Calculated properties

Calculations on Rh on Al's site in alpha-Al2O3 (space group R-3c) (charge -3, spin 1/2, about C1 symmetry) with hybrid DFT (HSE06) (remark: this charge is never the stable one) yield a summed spin population Σρ(Al) of -0.01 electrons, a summed spin population Σρ(O) of 0.16 electrons and a summed spin population Σρ(Rh) of 0.85 electrons.